Computed values

At the DFT (r2SCAN) level, La<sub>2</sub>Pt<sub>4</sub>Sn<sub>3</sub>Sb (P-4m2, no. 115) shows a states at the Fermi level per eV per atom of its element (La 5d) of 0.78, a states at the Fermi level per eV per atom of its element (La 4f) of 0.13, a states at the Fermi level per eV per atom of its element (Pt 5d) of 0.29, a states at the Fermi level per eV per atom of its element (Sn 5s) of 0.062, a states at the Fermi level per eV per atom of its element (Sn 5p) of 0.42 and a states at the Fermi level per eV per atom of its element (Sb 5s) of 0.085.
At the DFT (r2SCAN) level, Sc6Ni2Te (Immm) shows a volume of 20.9 Å³ per atom.